Calculated properties

Mo(N(CH3)2)4 adsorbed on Si-terminated tetragonal MoSi2(112) precovered with 4.8 I per nm², 1.65 nm² cell by r²SCAN+rVV10//rev-vdW-DF2 (remark: the same calculation in rev-vdW-DF2 missed its lab check on clean surfaces; includes a transfer of charge that depends on the cell, and is probably overstated; an adsorbed state may be short-lived; it binds differently on the clean surface) => change in adsorption energy from the clean surface (positive if weaker) 1.50 eV